DFT results

Task: estimate the r2SCAN ΔSCF on r2SCAN+rVV10 geometries result for an O atom (in a molecule with no bond to the surface; bonded to C; accepting 2 H bonds from O) of intact adsorbed butanal on α-cristobalite SiO₂(101) slab with single (Q3) silanols at a coverage of 4.9 nm⁻² (surface coverage 0.61 nm⁻²) (remark: its lab check passed, but had no case like this; at best metastable, as a reacted form is lower).
Answer: O 1s binding energy (referenced to the vacuum level of the adsorbate-free surface, calibrated to one measured line) 538.74 eV, binding energy offset of the oxygen 1s photoemission peak from the substrate's own peak 0.76 eV, initial-state contribution to the substrate-referenced oxygen 1s binding-energy shift 0.79 eV and final-state contribution to the O 1s core-level shift relative to the substrate peak -0.03 eV

Q: What does r2SCAN ΔSCF on r2SCAN+rVV10 geometries give for a surface O atom (bonded to H, and to C of the adsorbate; 0.2 Å below the adsorbate-free surface's top heavy atom) beside reacted CF2 (turned into CH2F2O (with H2O from the slab, with no bond to the surface)) on non-crystalline Al₂O₃ carrying 7.2 OH per nm² of surface (surface coverage 0.90 nm⁻²) (remark: its lab check passed, but had no case like this; one small patch, and a learned potential made the glass; the surface is metastable, as it has a lower form; other products may be lower)?
A: The O 1s binding energy (referenced to the vacuum level of the adsorbate-free surface, calibrated to one measured line) is 540.55 eV, the binding energy offset of the oxygen 1s photoemission peak from the substrate's own peak is 4.52 eV, the initial-state contribution to the substrate-referenced oxygen 1s binding-energy shift is 3.19 eV and the final-state contribution to the O 1s core-level shift relative to the substrate peak is 1.33 eV.